First-principles data

## Y6ScAlN8 (R-3m), neutral N interstitial, 48-atom cell
HSE06 hybrid DFT results
computed widest gap near the Fermi level: 0.406 eV
computed gap between filled and empty levels: 0.000 eV

## BaIr2Sn2 (P4/nmm), (100)-oriented surface, 6.8 Å film
optB88-vdW results
work function: 3.62 eV

## Nb2CP (P63/mmc)
DFT (PBEsol) results
density of states within about 0.2 eV of the Fermi level: 0.327 states/eV per atom

## Y2SnN (P6_3/mmc), (11-20)-oriented surface, 8.7 Å film
HSE06 hybrid DFT results
computed band gap: 0.00 eV

## InGa5Sb6 (R3), neutral vacant Sb site (site 2 of 4), 24-atom cell, from the pure elements
DFT (PBEsol) results
formation energy: 2.73 eV

## BaGa2O4 (Fd-3m)
DFT (PBEsol) results
formation energy: -2.01 eV/atom

## IrSF (P3m1)
rVV10 results
elastic constant C13: 32.46 GPa
elastic constant C33: 49.84 GPa
elastic constant C44: 20.08 GPa
Poisson's ratio (Hill average): 0.263

## SrRuRhSi2 (I-4m2)
MGGAC results
density of states within about 0.2 eV of the Fermi level: 0.416 states/eV per atom

## TiFeIrGa (F-43m), (110)-oriented surface, 4.2 Å film
HSE06 hybrid DFT results
remark: doubtful
computed band gap: 0.00 eV

## TiFeCo4 (F-43m), Cu atom occupying a Co lattice site, 1 in 16
MACE-MPA-0 (machine-learned potential) results
substitution energy: 0.41 eV

## TaMo2N3 (P-31m)
r2SCAN meta-GGA results
lattice constant a: 4.977 Å
lattice constant c: 5.727 Å
density: 11.21 g/cm³
mean distance to the nearest neighbour: 2.187 Å
shortest distance between two atoms: 2.182 Å

## monoclinic Pt3Si, (110)-oriented surface, 9.1 Å film
HSE06 hybrid DFT results
computed band gap: 0.00 eV

## CePt2RhB (P4/mmm)
SevenNet-0 (machine-learned potential) results
energy of mixing from CeRh3B and CePt3B in the Pm-3m structure: -40.69 meV/atom

## beta-PtO2 (Pnnm), neutral vacant O site, 24-atom cell, O-rich
r2SCAN meta-GGA results
formation energy: 2.82 eV

## TaFePt14 (P4/mmm), neutral N interstitial, 32-atom cell, from the pure elements
BEEF-vdW results
remark: doubtful: it includes the strain energy of another functional's geometry
formation energy: 3.11 eV

## NiAl3 (Pnma), Pt substituting for Ni, 1 in 8
HSE06 hybrid DFT results
substitution energy: -1.20 eV